Formula; Symmetry; Case; Method; Remark; Rigid ΔW_sep per W atom (doped minus pure crystal) [eV]; Maximum traction under rigid separation (estimated at the r2SCAN peak-traction opening) [GPa]; Estimated change in peak cohesive stress (σ_max − σ_max,pure)/σ_max,pure at the r2SCAN peak-traction opening [%]
Al; #225; cleavage fracture on a (111) plane decorated with W_Al substitutional defects, W coverage 3.63 atoms nm⁻² or 1 per 4 primitive 1×1 cells, no net cell charge, cleavage through a 2.30 Å interlayer gap; r2SCAN+rVV10 on r2SCAN geometries; not checked against measurements; 0.82; 17.4; 24.6